Simulation summary

DFT-PBEsol run on Pb2HfZrO6 (R3m) finished: min. optical phonon freq. at Γ (imag. as negative) = -83.09 cm^-1, ⟨ε∞⟩ = 5.977
DFT (LDA) run on B20 iron monosilicide finished: min. optical phonon freq. at Γ (imag. as negative) = 216.0 cm^-1